According to transition-state theory on r²SCAN+rVV10 (no better than guessing on published processes), the initial uptake of bis(cyclopentadienyl)dimethylhafnium after the inhibitor bis(dimethylamino)dimethylsilane (100 Pa; a layer with a one-molecule gap in each cell wherever it stays) on bare Cu(111) versus amorphous HfO2 with 6.7 OH per nm² (precursor at 10 Pa) (remark: this method missed its lab check on sticking probabilities; first steps on ideal surfaces, not a film's selectivity; one patch of a glass that a learned potential made; the limits are for a further step that takes 1 s or no time; this approach missed its lab check on selectivity; uptake on Cu(111) may be too high; uptake on HfO2 is rough) has a lower limit of the common logarithm of the Cu(111)-to-HfO2 uptake-rate ratio at 150 °C of -1.1, a lower limit of the common logarithm of the Cu(111)-to-HfO2 uptake-rate ratio at 250 °C of -2.0, a lower limit of the common logarithm of the Cu(111)-to-HfO2 uptake-rate ratio at 350 °C of -1.4, an upper limit of log10(R_Cu(111)/R_HfO2) for uptake at 150 °C of 3.6, an upper limit of log10(R_Cu(111)/R_HfO2) for uptake at 250 °C of 3.2 and an upper limit of log10(R_Cu(111)/R_HfO2) for uptake at 350 °C of 2.8.